First-principles data

[r2SCAN+rVV10] AgGaP2S6 (C2), orbitals: Ag Ga P S: P p-orbital character of the VBM in the freestanding monolayer = 1 %, S s-projected share of the highest occupied states of the isolated monolayer = 1 %, S p-orbital character of the VBM in the freestanding monolayer = 74 %, Ag s-orbital character of the CBM in the freestanding monolayer = 4 %, proportion of silver d states at the conduction-band edge of an isolated monolayer = 0.00 %, Ga s-orbital character of the CBM in the freestanding monolayer = 29 %